DFT results

We ran r2SCAN meta-GGA on Li3HoBi2S6 (C2/m) and found that its valence-band separation Ev1 − Ev2 is 0.72 eV.
We ran r2SCAN+rVV10 on C11H16N2O6Zn (P1) and found that its valence-band separation Ev1 − Ev2 is 0.10 eV.
When C6H10INO2 (P-1) is calculated with r2SCAN+rVV10, the valence-band separation Ev1 − Ev2 is 0.02 eV.
We ran r2SCAN+rVV10 on C15H22O (P21) and found that its valence-band separation Ev1 − Ev2 is 0.00 eV.
We ran r2SCAN meta-GGA on SrBeHf2N4 (Cmcm) and found that its valence-band separation Ev1 − Ev2 is 0.00 eV.
When SrCaOTe (P4/nmm) is calculated with r2SCAN meta-GGA, the valence-band separation Ev1 − Ev2 is 0.01 eV.
When Nd2Ti2O5S2 (I4/mmm) is calculated with r2SCAN meta-GGA, the valence-band separation Ev1 − Ev2 is 0.00 eV.
We ran r2SCAN+rVV10 on Tl2PrPmSe4 (P2/m) and found that its valence-band separation Ev1 − Ev2 is 0.77 eV.
When Rb2TiTeO6 (R3) is calculated with r2SCAN meta-GGA, the valence-band separation Ev1 − Ev2 is 0.14 eV.
We ran r2SCAN+rVV10 on C16H14N2O5 (P-1) and found that its valence-band separation Ev1 − Ev2 is 0.24 eV.
We ran r2SCAN+rVV10 on C9H17B9FeO2 (P-1) and found that its valence-band separation Ev1 − Ev2 is 0.00 eV.
When SrSi7P10 (P1) is calculated with r2SCAN meta-GGA, the valence-band separation Ev1 − Ev2 is 0.40 eV.
We ran r2SCAN+rVV10 on K4AuI3 (Cmmm) and found that its valence-band separation Ev1 − Ev2 is 0.52 eV.
We ran r2SCAN meta-GGA on LiPaCS (R-3m) and found that its valence-band separation Ev1 − Ev2 is 1.17 eV.
When C14H12Ag2N8S2 (Aea2) is calculated with r2SCAN+rVV10, the valence-band separation Ev1 − Ev2 is 0.13 eV.
We ran r2SCAN+rVV10 on Ba3GeS5 (Pnma) and found that its valence-band separation Ev1 − Ev2 is 0.00 eV.
When C8H12Cl2N6O4 (C2/c) is calculated with r2SCAN+rVV10, the valence-band separation Ev1 − Ev2 is 0.00 eV.
When RbMg3CdSb3 (Pmm2) is calculated with r2SCAN+rVV10, the valence-band separation Ev1 − Ev2 is 0.01 eV.
We ran r2SCAN meta-GGA on Sr3(Se2O5)(SeO3)Cl2 (Pnma) and found that its valence-band separation Ev1 − Ev2 is 0.00 eV.
We ran r2SCAN+rVV10 on C4H3BrN2 (P2_1/c) and found that its valence-band separation Ev1 − Ev2 is 0.00 eV.
We ran r2SCAN+rVV10 on KPbBiCl6 (P-31c) and found that its valence-band separation Ev1 − Ev2 is 0.08 eV.
We ran r2SCAN meta-GGA on K2NaAlO3 (Cmme) and found that its valence-band separation Ev1 − Ev2 is 0.11 eV.
We ran r2SCAN+rVV10 on Rb2HfI5Br (I4mm) and found that its valence-band separation Ev1 − Ev2 is 0.00 eV.
When BiAuO2 (P63/mmc) is calculated with r2SCAN meta-GGA, the valence-band separation Ev1 − Ev2 is 0.53 eV.